the reaction cymene* + O* → cyclo[C(CH(CH3)2)CHCHC(CH2)CHCH]* + OH* on Ru(0001), cymene: p-cymene / harmonic transition-state theory on RPBE//rev-vdW-DF2 / common logarithm of the rate constant of the forward reaction in s⁻¹ per site, at 200 °C and unit coverages 1.3 / common logarithm of the rate constant of the forward reaction in s⁻¹ per site, at 300 °C and unit coverages 3.4 / common logarithm of the rate constant of the forward reaction in s⁻¹ per site, at 400 °C and unit coverages 4.9 / log10(k$_{rev}$/s⁻¹) at 300 °C, per site at unit coverages 4.5
the reaction Al(CH3)Br* → AlBr* + CH3* on Mo(321) / harmonic transition-state theory on r2SCAN+rVV10//rev-vdW-DF2 (remark: the same calculation in rev-vdW-DF2 missed its lab check on barriers; further bonds break past the saddle) / log10 of the forward rate constant in s⁻¹ at 200 °C 11.8 / log10 of the forward rate constant in s⁻¹ at 300 °C 11.9 / log10 of the forward rate constant in s⁻¹ at 400 °C 12.1 / log10(k$_{rev}$/s⁻¹) at 300 °C, per site at unit coverages 3.6
CH$_{3}$CO* → CH$_{3}$C* + O* on Ir(211) / harmonic transition-state theory on optB88-vdW//rev-vdW-DF2 (remark: the same calculation in rev-vdW-DF2 missed its lab check on barriers) / log10 of the forward rate constant in s⁻¹ at 200 °C -1.2 / log10 of the forward rate constant in s⁻¹ at 300 °C 1.2 / log10 of the forward rate constant in s⁻¹ at 400 °C 2.8 / log10(k$_{rev}$/s⁻¹) at 300 °C, per site at unit coverages -0.9
*RhCl(CO)$_{2}$ + *H → *Rh(CO)$_{2}$ + *HCl on Rh(211) / harmonic transition-state theory on RPBE//rev-vdW-DF2 (remark: probably too high; no saddle, and the path may rise further; a reactant or product has no intact minimum) / common logarithm of the rate constant of the forward reaction in s⁻¹ per site, at 200 °C and unit coverages -3.8 / common logarithm of the rate constant of the forward reaction in s⁻¹ per site, at 300 °C and unit coverages -0.5 / common logarithm of the rate constant of the forward reaction in s⁻¹ per site, at 400 °C and unit coverages 1.7